[r²SCAN with the gap of HSE06, with independent particles] Ba2Ir3O8 [C2/m]: k (film, λ = 248 nm) = 0.66, film refractive index at 248 nm = 2.27
[r²SCAN+rVV10] CeSnPN [R3̄m]: bulk modulus K = 58 GPa
[Ziman's formula (on r²SCAN's electron-phonon coupling, with PBEsol's spin-orbit correction)] Hf2Zn [I4/mmm]: phonon-limited temperature coefficient of resistivity α (300 K) = 0.350 % per K
[Boltzmann equation in PET-MAD, on a structure that the potential relaxed and DFT didn't] Nb3N2 [R-3c], temperature: 300 (remark: without scattering by electrons; metallic, and in good metals electrons carry most of the heat; the lattice part leaves out scattering by electrons, so may be too high): b-axis lattice thermal conductivity at room temperature (machine-learned interatomic potential, phonon BTE) = 40.51 W m-1 K-1, c-axis lattice thermal conductivity at room temperature from the Boltzmann transport equation with a machine-learned potential = 45.18 W m-1 K-1
[r²SCAN+rVV10] Mg2Ga2Se5 [P-3m1], (0001) surface: surface energy per unit area = 0.1 J m-2
[r2SCAN] Tl4Si5O12 [C2/c]: ρ_calc = 5.39 g/cm³, formation energy with respect to competing phases = -21 meV per atom, cohesive energy = 5.55 eV per atom
[r²SCAN+U] SrCoRuO3(O2) [P21/c]: ΔH_f = -1.5 eV per atom
[optB86b-vdW] lanthanum thorium nitride (LaTh₄N₅) [I4/m]: ρ_calc = 10.90 g/cm³, formation energy with respect to competing phases = 9 meV per atom, electronic DOS g(E_F) = 0.43 per eV per atom